DFT results

Formula; Symmetry; Case; measured; Method; Remark; Result
Ta2O5; No. 65; point defect Ti_Ta, 1/8 substitution; Ta2O5 (phase not stated): band gap = 4.0 eV (n-type); GGA-PBE; -; "theoretical widest gap near the Fermi level 2.178 eV; theoretical gap between filled and empty levels 0.000 eV"
GeSi3; R3m; (11-20) surface, 5.9 Å film, hydrogen-capped; -; HSE06@PBE; -; electron affinity 3.05 eV
Li; No. 229; neutral point defect Li_i, 54-site supercell, all Δμ = 0 relative to the elemental phases; -; GGA-PBEsol; -; formation energy 0.58 eV
In2AlGaSb4; I-42m; -; -; GGA-PBEsol; -; formation energy -0.08 eV per atom
Ti2AlGaO6; No. 146; -; -; PBE+U; -; theoretical band gap 0.00 eV
BaSnF4; No. 129; two-dimensional structure, 2 layers thick; -; PBE+D3; -; theoretical smallest direct gap 3.538 eV
Cu3Zn; No. 187; -; -; DFT-LDA; -; density of states within about 0.4 eV of the Fermi level 0.269 states/eV per atom
(001)-oriented face-centered cubic Pd surface; -; t_film = 5.9 Å; Pd (fcc, Fm-3m): mean surface energy = 2.1 J/m²; r2SCAN meta-GGA; -; surface energy 1.75 J/m²
(010)-oriented monoclinic KO3Cl surface; -; t_film = 8.4 Å; -; PBEsol+D3(BJ); -; ionization energy 6.67 eV
Rh; Fm-3m; neutral Rh interstitial, 27-atom cell, from the pure elements; -; GGA-PBEsol; -; formation energy 8.43 eV
Ge2SiN4; P21/m; neutral Si vacancy, 28-atom cell; -; DFT-LDA; doubtful: the moment doesn't fit the electron count, so bands are partly filled on this k-mesh; "net spin moment of the cell 2.208 μB; largest spin moment on one atom 0.534 μB"
(11-20)-oriented SnGe4Si surface; No. 156; film thickness: 6.1 Å, termination: H; -; GGA-PBE; -; electron affinity 3.60 eV
(010)-oriented MnFe3 surface; No. 12; t_film = 7.2 Å; -; DFT-LDA; doubtful; density of states within about 0.2 eV of the Fermi level 1.693 states/eV per atom
CuHf2Sb3; No. 115; point defect Zn_Cu, 1/4 substitution; -; GGA-PBE; -; density of states within about 0.4 eV of the Fermi level 0.526 states/eV per atom
Na3Ba2SrP3; No. 38; -; -; GGA-PBEsol; -; "longitudinal speed of sound in a polycrystal 4.451 km/s; transverse speed of sound in a polycrystal 2.664 km/s; elastic Debye temperature 294.2 K"
(10-10)-oriented Ga2InN3 surface; No. 164; t_film = 10.7 Å; -; revPBE; doubtful: it includes the strain energy of another functional's geometry; surface energy 1.63 J/m²